{"compound": "CsSrGaS3", "space_group": "Cmcm", "method": "r2SCAN+rVV10", "me*[100] [m_e]": 0.22, "electron effective mass along c [m_e]": 0.61, "me* along b [m_e]": 1.3}
{"compound": "TlGe3TaO9", "space_group": "P-6c2", "method": "r2SCAN meta-GGA", "me* (∥ ab) [m_e]": 2.6, "electron effective mass along c [m_e]": 0.60}
{"compound": "C10H18CaCl2N2O4", "space_group": "P2_1/c", "method": "r2SCAN+rVV10", "me* along b [m_e]": 5.5, "electron effective mass at 2° from the c axis [m_e]": 6.8, "CB effective mass me* at 2° from the a* direction [m_e]": 47}
{"compound": "RbScO2", "space_group": "R-3m", "method": "r2SCAN meta-GGA", "me* (∥ ab) [m_e]": 0.59, "electron effective mass along c [m_e]": 0.77}
{"compound": "Tb3O2(SeO3)2Cl", "space_group": "Pnma", "method": "r2SCAN meta-GGA", "me*[100] [m_e]": 2.4, "electron effective mass along c [m_e]": 4.5, "me* along b [m_e]": 4.9}
{"compound": "BiGaRh2S6", "space_group": "P2_1/m", "method": "r2SCAN meta-GGA", "me* along b [m_e]": 0.52, "effective mass mn* for electrons 3° away from [101] [m_e]": 0.74, "effective mass mn* for electrons 9° away from [10−1] [m_e]": 8.4}
{"compound": "C11H11FN2OS", "space_group": "P-1", "method": "r2SCAN+rVV10", "effective mass mn* for electrons 3° away from the a axis [m_e]": 2.3, "effective electron mass along a direction 9° from [010] [m_e]": 5.4}
{"compound": "CuCrF6", "space_group": "R-3", "method": "r2SCAN+U", "me* (∥ ab) [m_e]": 14, "electron effective mass along c [m_e]": 5.6}
{"compound": "YNb2O5N", "space_group": "P1", "method": "r2SCAN meta-GGA", "CB effective mass me* at 12° from the a* direction [m_e]": 6.5, "effective electron mass along a direction 12° from [010] [m_e]": 12, "electron mass 2° off the ab-plane normal [m_e]": 30}
{"compound": "Ag5Ni2F12", "space_group": "C2/m", "method": "r2SCAN+U", "me* along b [m_e]": 1.2, "electron effective mass at 16° from the c axis [m_e]": 13, "CB effective mass me* at 16° from the a* direction [m_e]": 38}
{"compound": "CuAlSnSe4", "space_group": "I-4", "method": "r2SCAN+rVV10", "me* (∥ ab) [m_e]": 0.18, "electron effective mass along c [m_e]": 0.27}
{"compound": "InTa(PO4)2(SO4)", "space_group": "Cc", "method": "r2SCAN meta-GGA", "electron effective mass at 2° from the c axis [m_e]": 2.2, "me* along b [m_e]": 4.0, "CB effective mass me* at 2° from the a* direction [m_e]": 49}
{"compound": "CsCeSn2Cl8", "space_group": "P-1", "method": "r2SCAN+U", "effective mass mn* for electrons 8° away from [1−10] [m_e]": 24}
{"compound": "C10H8CoN2O6V2", "space_group": "P-1", "method": "r2SCAN+rVV10", "CB effective mass me* at 19° from the a* direction [m_e]": 5.3, "effective electron mass along a direction 15° from [010] [m_e]": 17}
{"compound": "RaBe3O4", "space_group": "P-62c", "method": "r2SCAN meta-GGA", "me* (∥ ab) [m_e]": 0.38, "electron effective mass along c [m_e]": 0.57}
{"compound": "C20H28MnNa2O26", "space_group": "C2/m", "method": "r2SCAN+U+rVV10", "me*[100] [m_e]": 2.1, "me* along b [m_e]": 30}